DFT results

crystal  space group  case  method  result
SrZnPF  P4/nmm  Sr vacancy, in the growth that favours it most  r²SCAN with HSE06 band edges  midgap formation energy 1.88 eV
ScAlTe3  Ama2, No. 40  -  r²SCAN+rVV10  electron affinity of the monolayer 4.42 eV; layer thickness between outermost atomic planes 8.32 Å; stacking period per layer in the parent crystal 11.67 Å; shortest interlayer contact distance d_min 4.00 Å